When an interstitial H atom (Hᵢ) in B₃AsP₂ (Cc) is calculated with the study of a defect (r2SCAN, against HSE06's band edges), the E_f(defect) at E_F = (E_V + E_C)/2 for the most favorable chemical potentials is 3.07 eV. We ran the study of a defect (r2SCAN, against HSE06's band edges) on an interstitial H atom (Hᵢ) in HgBe₇Te₈ (mercury beryllium telluride) (Pm) and found that its E_f(defect) at E_F = (E_V + E_C)/2 for the most favorable chemical potentials is 1.36 eV. We ran the study of a defect (r2SCAN, against HSE06's band edges) on Ni substituting for Cu (Ni(Cu)) in SnCuLi₂BS₅ (C222₁) and found that its E_f(defect) at E_F = (E_V + E_C)/2 for the most favorable chemical potentials is 0.37 eV. We ran the study of a defect (r2SCAN+rVV10, against HSE06's band edges, with one trapped carrier's self-interaction removed) on Te substituting for I (Te(I)) in Li₄RbAsI₂ (P4/mmm) and found that its E_f(defect) at E_F = (E_V + E_C)/2 for the most favorable chemical potentials is 0.04 eV. We ran the study of a defect (r2SCAN, against HSE06's band edges, with one trapped carrier's self-interaction removed) on Sb substituting for Te (Sb(Te)) in La₂O₂Te (I4/mmm) and found that its E_f(defect) at E_F = (E_V + E_C)/2 for the most favorable chemical potentials is 0.10 eV. We ran the study of a defect (r2SCAN, against HSE06's band edges, with one trapped carrier's self-interaction removed) on Be substituting for B (Be(B)) in BiGaB₂O₆ (R3̄) and found that its E_f(defect) at E_F = (E_V + E_C)/2 for the most favorable chemical potentials is 0.13 eV. We ran the study of a defect (r2SCAN+rVV10, against HSE06's band edges) on a Be antisite on the Al site (Be(Al)) in Al₆BeAs₄Se₄ (F4̄3m) and found that its E_f(defect) at E_F = (E_V + E_C)/2 for the most favorable chemical potentials is 0.59 eV. We ran the study of a defect (r2SCAN, against HSE06's band edges) on N substituting for O (N(O)) in KTl₃UO₅ (potassium thallium uranium oxide) (Cm) and found that its E_f(defect) at E_F = (E_V + E_C)/2 for the most favorable chemical potentials is 3.08 eV. We ran the study of a defect (r2SCAN, against HSE06's band edges, with one trapped carrier's self-interaction removed) on Be substituting for B (Be(B)) in NaKCsBP₂ (P4/nmm) and found that its E_f(defect) at E_F = (E_V + E_C)/2 for the most favorable chemical potentials is 0.49 eV. We ran the study of a defect (r2SCAN+rVV10, against HSE06's band edges) on an interstitial H atom (Hᵢ) in MgBeTe₂ (magnesium beryllium telluride) (I4̄2d) and found that its E_f(defect) at E_F = (E_V + E_C)/2 for the most favorable chemical potentials is 1.53 eV. When Li substituting for Mg (Li(Mg)) in MgGeP₂ (Pca2₁) is calculated with the study of a defect (r2SCAN, against HSE06's band edges, with one trapped carrier's self-interaction removed), the E_f(defect) at E_F = (E_V + E_C)/2 for the most favorable chemical potentials is 0.70 eV. We ran the study of a defect (r2SCAN, against HSE06's band edges) on an interstitial H atom (Hᵢ) in AgZn₂GaTe₄ (silver zinc gallium telluride) (I4̄2m) and found that its E_f(defect) at E_F = (E_V + E_C)/2 for the most favorable chemical potentials is 1.92 eV. When interstitial F in Sc2O3 (Pbcn) is calculated with the study of a defect (r2SCAN, against HSE06's band edges), the E_f(defect) at E_F = (E_V + E_C)/2 for the most favorable chemical potentials is 1.91 eV and the formation energy of interstitial F at mid-gap, referenced to elemental F is -1.41 eV. When interstitial H in scheelite-type BaWO4 (I41/a) is calculated with the study of a defect (r2SCAN, against HSE06's band edges), the E_f(defect) at E_F = (E_V + E_C)/2 for the most favorable chemical potentials is 1.22 eV. When Mg substituting for Al (Mg(Al)) in Al₄Sb₂Te₂Se (Cm) is calculated with the study of a defect (r2SCAN+rVV10, against HSE06's band edges, with one trapped carrier's self-interaction removed), the E_f(defect) at E_F = (E_V + E_C)/2 for the most favorable chemical potentials is 0.82 eV. When interstitial H in Ga4Al5Sb9 (C2) is calculated with the study of a defect (r2SCAN+rVV10, against HSE06's band edges), the E_f(defect) at E_F = (E_V + E_C)/2 for the most favorable chemical potentials is 1.62 eV. When Ag substituting for Cd (Ag(Cd)) in CdSiP₂ (Pna2₁) is calculated with the study of a defect (r2SCAN+rVV10, against HSE06's band edges), the E_f(defect) at E_F = (E_V + E_C)/2 for the most favorable chemical potentials is 0.17 eV. When S substituting for Cl (S(Cl)) in SnPbK₂Br₂Cl₄ (P2₁/c) is calculated with the study of a defect (r2SCAN+rVV10, against HSE06's band edges, with one trapped carrier's self-interaction removed), the E_f(defect) at E_F = (E_V + E_C)/2 for the most favorable chemical potentials is 0.03 eV. We ran the study of a defect (r2SCAN+rVV10, against HSE06's band edges, with one trapped carrier's self-interaction removed) on K substituting for Ba (K(Ba)) in Ba₂SiS₄ (Pnma) and found that its E_f(defect) at E_F = (E_V + E_C)/2 for the most favorable chemical potentials is -0.81 eV. When Cd substituting for In (Cd(In)) in AgScInO₄H (P2₁/m) is calculated with the study of a defect (r2SCAN+rVV10, against HSE06's band edges), the E_f(defect) at E_F = (E_V + E_C)/2 for the most favorable chemical potentials is -0.10 eV. We ran the study of a defect (r2SCAN+rVV10, against HSE06's band edges) on Pd substituting for Ag (Pd(Ag)) in Al₂CdAgLiS₅ (C222) and found that its E_f(defect) at E_F = (E_V + E_C)/2 for the most favorable chemical potentials is 1.01 eV. We ran the study of a defect (r2SCAN, against HSE06's band edges) on an interstitial H atom (Hᵢ) in Zn₅Mg₅Te₆Se₄ (P4̄m2) and found that its E_f(defect) at E_F = (E_V + E_C)/2 for the most favorable chemical potentials is 1.43 eV. We ran the study of a defect (r2SCAN, against HSE06's band edges) on N substituting for O (N(O)) in Cu₃AuAl₄O₈ (copper gold aluminum oxide) (R3̄m) and found that its E_f(defect) at E_F = (E_V + E_C)/2 for the most favorable chemical potentials is 3.15 eV. When N substituting for O (N(O)) in MgCd₂ZnO₄ (magnesium cadmium zinc oxide) (Imma) is calculated with the study of a defect (r2SCAN, against HSE06's band edges), the E_f(defect) at E_F = (E_V + E_C)/2 for the most favorable chemical potentials is 3.28 eV. We ran the study of a defect (r2SCAN, against HSE06's band edges, with one trapped carrier's self-interaction removed) on La substituting for Sr (La(Sr)) in ScSrBaO₃Cl (P4̄2₁m) and found that its E_f(defect) at E_F = (E_V + E_C)/2 for the most favorable chemical potentials is -1.18 eV. We ran the study of a defect (r2SCAN+rVV10, against HSE06's band edges, with one trapped carrier's self-interaction removed) on Be substituting for Al (Be(Al)) in Al₂MgTe₂S₂ (R3̄m) and found that its E_f(defect) at E_F = (E_V + E_C)/2 for the most favorable chemical potentials is 0.56 eV. We ran the study of a defect (r2SCAN, against HSE06's band edges) on an interstitial H atom (Hᵢ) in CaGeO₃ wollastonite and found that its E_f(defect) at E_F = (E_V + E_C)/2 for the most favorable chemical potentials is 0.13 eV. We ran the study of a defect (r2SCAN, against HSE06's band edges) on an interstitial H atom (Hᵢ) in CdTiO₃ (cadmium titanium oxide) (Pna2₁) and found that its E_f(defect) at E_F = (E_V + E_C)/2 for the most favorable chemical potentials is 0.27 eV. When Na substituting for Sr (Na(Sr)) in Sr₂RhTaO₆ (strontium rhodium tantalum oxide) (P2₁/c) is calculated with the study of a defect (r2SCAN, against HSE06's band edges, with one trapped carrier's self-interaction removed), the E_f(defect) at E_F = (E_V + E_C)/2 for the most favorable chemical potentials is -0.07 eV. When an O-site vacancy (V(O)) in La₂LiSbO₆ (P2₁/c) is calculated with the study of a defect (r2SCAN, against HSE06's band edges), the E_f(defect) at E_F = (E_V + E_C)/2 for the most favorable chemical potentials is 1.43 eV. We ran the study of a defect (r2SCAN, against HSE06's band edges) on an interstitial Cl atom (Clᵢ) in Al₄GeO₈ (P2₁/c) and found that its E_f(defect) at E_F = (E_V + E_C)/2 for the most favorable chemical potentials is 9.80 eV and its formation energy of interstitial Cl at mid-gap, referenced to elemental Cl is 8.60 eV. When Ni substituting for Cu (Ni(Cu)) in SnAlCuLiRbS₅ (P222₁) is calculated with the study of a defect (r2SCAN, against HSE06's band edges), the E_f(defect) at E_F = (E_V + E_C)/2 for the most favorable chemical potentials is 0.64 eV.